First-principles data

rSCAN predicts that LuZrRu2 (Fm-3m) (remark: doubtful: it includes the strain energy of another functional's geometry) has an energy of mixing ΔE_mix (reference states: LuRu and ZrRu, both in space group Pm-3m) of -40.09 meV/atom.